Calculated properties

At the PBEsol+DMFT level, neutral H at an interstitial site in VNbMo₂O₁₀ [No. 99] (28 atoms/cell) shows a largest paramagnetic-state d-shell local moment at long times of 0.788 μB and a maximum instantaneous local moment of a d shell of 1.602 μB.

At the PBEsol+DMFT level, a neutral missing Pt atom in PtNiPb₂O₆ [No. 146] (40 atoms/cell) (remark: not the ground state) shows a largest paramagnetic-state d-shell local moment at long times of 1.879 μB and a maximum instantaneous local moment of a d shell of 1.921 μB.